DFT results

With r2SCAN with the RPA's correction, we obtain for a neutral zinc-site vacancy in L10 PtZn a RPA-corrected E$_f$(V_Zn) of 2.17 eV. Calculations on a neutral Zn vacancy in chalcopyrite ZnSnAs2 in I-42d with r2SCAN with the RPA's correction yield a RPA-corrected E$_f$(V_Zn) of 2.47 eV. With r2SCAN with the RPA's correction, we obtain for a neutral zinc-site vacancy in Sc$_3$RhZn$_2$ in Cmmm, #65 a RPA-corrected E$_f$(V_Zn) of 1.68 eV.